DFT results

Formula & Case & Method & Remark & Result \\
\hline
Al/P co-substituted Pca2₁ Hf$_{0.5}$Zr$_{0.5}$O$_2$ (Al on 6.25% of cation sites, P on 6.25% of cation sites) & 0 GPa, Hf$_{14}$Zr$_{14}$Al$_2$P$_2$O$_{64}$ quasirandom supercell, single configuration, single domain, 1-axis on the long axis, 3-axis on the polarization vector as defined from cubic fluorite & DFT-LDA & not checked against measurements; functionals disagree widely & piezoelectric modulus e$_{33}$ -0.79 C/m2 \\
lanthanum-doped HfO$_2$ in the polar Pca2_1 phase, La on 12.5% of cation sites with compensating V_O on 3.12% of O sites & (001) film with ε$_{xx}$ = ε$_{yy}$ = +2% in the film plane, one quasirandom Hf$_{28}$La$_4$O$_{62}$ supercell, monodomain, index 1 for the long axis, index 3 for the polarization direction relative to fluorite & r2SCAN+rVV10 & not checked against measurements; the polar phase is strongly distorted & piezoelectric modulus e$_{33}$ -1.20 C/m2; piezoelectric modulus e$_{31}$ -1.84 C/m2; piezoelectric modulus e$_{32}$ -1.57 C/m2; piezoelectric modulus e$_{15}$ -0.19 C/m2; piezoelectric modulus e$_{24}$ 0.36 C/m2 \\